First-principles data

Q: What does DFT (LDA) give for wurtzite cadmium(II) selenide (P6_3mc, no. 186)?
A: The lowest optical phonon frequency at Γ (imaginary shown as negative) is 24.03 cm⁻¹.

Task: estimate the DFT (PBEsol) result for tetragonal lanthanum oxide fluoride.
Answer: lowest optical phonon frequency at Γ (imaginary shown as negative) -47.45 cm⁻¹, relative permittivity εr (electronic contribution, averaged over directions) 3.733, long-wavelength index of refraction (isotropic average) 1.932 and birefringence Δn (ne − no) -0.097

Task: estimate the GFN1-xTB (tight binding) result for hcp ruthenium metal (P6_3/mmc, no. 194) ((10-10) biaxial strain, ε = -1.5%).
Answer: lowest optical phonon frequency at Γ (imaginary shown as negative) 165.7 cm⁻¹

Q: What does SevenNet-l3i5 (machine-learned potential) give for hcp Al (P63/mmc) (-0.8% biaxial strain in the (0001) plane)?
A: The lowest optical phonon frequency at Γ (imaginary shown as negative) is 124.4 cm⁻¹.

Task: estimate the DFT (PBEsol) result for PtP2 (platinum diphosphide) (C2/c, no. 15).
Answer: lowest optical phonon frequency at Γ (imaginary shown as negative) 101.6 cm⁻¹

Task: estimate the DFT (r2SCAN) result for Al2GaB2As5 (Imm2, no. 44) (ε_[100] = -1%, uniaxial).
Answer: lowest optical phonon frequency at Γ (imaginary shown as negative) 72.28 cm⁻¹

Q: What does SevenNet-l3i5 (machine-learned potential) give for Zr2PbCaO6 (P4/mmm, no. 123)?
A: The lowest optical phonon frequency at Γ (imaginary shown as negative) is -160.1 cm⁻¹.

Task: estimate the PBE+D3(BJ) result for PtS2 (P-3m1).
Answer: lowest optical phonon frequency at Γ (imaginary shown as negative) 294.5 cm⁻¹

Q: What does EAM (force field) give for Ag2Mg (Cmcm, no. 63) (under an applied pressure of 12 GPa)?
A: The lowest optical phonon frequency at Γ (imaginary shown as negative) is 90.42 cm⁻¹.

Q: What does DFT (PBE) give for GeSi5C5Sn (R3, no. 146) ((0001) biaxial strain, ε = -1%)?
A: The lowest optical phonon frequency at Γ (imaginary shown as negative) is 140.9 cm⁻¹, the relative permittivity εr (electronic contribution, averaged over directions) is 9.323, the long-wavelength index of refraction (isotropic average) is 3.053 and the birefringence Δn (ne − no) is 0.063.

Task: estimate the PET-OMAD-S (machine-learned potential) result for Sn3Hf3N8 (P-6, no. 174) (cell parameters taken from Ge3Sn3N8).
Answer: lowest optical phonon frequency at Γ (imaginary shown as negative) -235.0 cm⁻¹

Q: What does r²SCAN+rVV10 give for Hg2SeTe (R3m, no. 160)?
A: The lowest optical phonon frequency at Γ (imaginary shown as negative) is 14.59 cm⁻¹.

Q: What does vdW-DF-C09 give for LiSbBr4 (R-3m, no. 166)?
A: The lowest optical phonon frequency at Γ (imaginary shown as negative) is 14.72 cm⁻¹.

Q: What does PBE+D3(BJ) give for Al4TeSe2S (P3m1, no. 156)?
A: The lowest optical phonon frequency at Γ (imaginary shown as negative) is 22.90 cm⁻¹.

Task: estimate the DFT (PBE) result for ZnCd3Se2Te2 (P3m1, no. 156) ([0001] axis strained by -4.5%, remaining dimensions unchanged).
Answer: lowest optical phonon frequency at Γ (imaginary shown as negative) 18.03 cm⁻¹

Q: What does Stillinger-Weber (force field) give for Hg8S2Se3Te3 (Pm, no. 6)?
A: The lowest optical phonon frequency at Γ (imaginary shown as negative) is 29.38 cm⁻¹.

Task: estimate the PBEsol+D3(BJ) result for SnO (stannous oxide) (Pmn2_1, no. 31) (remark: doubtful: it relaxed to a cell whose proportions differ from the given one's by over 8%).
Answer: lowest optical phonon frequency at Γ (imaginary shown as negative) 82.67 cm⁻¹

Task: estimate the DFT (PBEsol) result for Cu2NF (P-4m2, no. 115).
Answer: lowest optical phonon frequency at Γ (imaginary shown as negative) 72.64 cm⁻¹

Q: What does DFT (PBE) give for hcp metallic rhodium?
A: The lowest optical phonon frequency at Γ (imaginary shown as negative) is 149.5 cm⁻¹.

When unstrained SbNbO4 (stibiocolumbite, Pna21) is measured, the refractive index is 2.42 (at 589 nm, least principal value).
Q: What does DFT (r2SCAN) give for SbNbO4 (Pna2_1, no. 33) ((001) in-plane biaxial strain of +1%, no out-of-plane cell relaxation)?
A: The lowest optical phonon frequency at Γ (imaginary shown as negative) is 37.04 cm⁻¹, the relative permittivity εr (electronic contribution, averaged over directions) is 5.489 and the long-wavelength index of refraction (isotropic average) is 2.343.

Task: estimate the PBE+D3(BJ) result for 1T-SnSe2 (P-3m1) (-2% uniaxial strain along [1-100]).
Answer: lowest optical phonon frequency at Γ (imaginary shown as negative) 121.8 cm⁻¹

Q: What does rigid-ion Morse (force field) give for TiSnBa2O6 (Pmm2, no. 25) (remark: doubtful)?
A: The lowest optical phonon frequency at Γ (imaginary shown as negative) is 109.5 cm⁻¹.

Q: What does SevenNet-l3i5 (machine-learned potential) give for CsO (caesium peroxide) (Immm, no. 71) (cell parameters taken from RbO)?
A: The lowest optical phonon frequency at Γ (imaginary shown as negative) is 79.83 cm⁻¹.

Task: estimate the PET-OMat-S (machine-learned potential) result for ZrNb2MoN4 (P3m1).
Answer: lowest optical phonon frequency at Γ (imaginary shown as negative) 111.2 cm⁻¹